Calculated properties

* zinc-blende GaAs in F-43m, Ga on As's site next to Ga on As's site, charge +1, spin 1/2, about Cs symmetry, nucleus: As with 4 Ga at 2.44 to 2.47 Å, 4.18 Å from the atom with the most spin, mean of 2 alike: r2SCAN on HSE06 geometries (remark: the ground state is unsure; the isotropic part lacks core polarization; in a test radical the isotropic part was over 25% off the all-electron value) A_iso(⁷⁵As) 29.3 MHz, axial component T of the As-75 hyperfine tensor (A∥ = a_iso + 2T) 19.5 MHz